DFT results

crystal  system  method  remark  work function with the adsorbate [eV]
Ru(0001)-(2×2) with 0.25 ML of O in hcp sites  adsorbed atomic S, at a coverage of 0.99/nm²  r2SCAN on r2SCAN+rVV10 geometries  -  5.25
clean TiN(100)  intact adsorbed GeCl4, at a coverage of 0.86/nm²  r2SCAN on r2SCAN+rVV10 geometries  partly dissociated, with a bond stretched by over 18%  3.98
clean Cu(110) surface  adsorbed product of the step ZnEt2 → ZnEt* + Et*, at a coverage of 0.93/nm²  r2SCAN on r2SCAN+rVV10 geometries  the product may have lower forms  4.37
clean Al(111) surface  intact adsorbed Sn(NMe2)4, at a coverage of 0.91/nm²  r2SCAN on r2SCAN+rVV10 geometries  partly dissociated, with a bond stretched by over 18%; at best metastable, as a reacted form is lower  3.68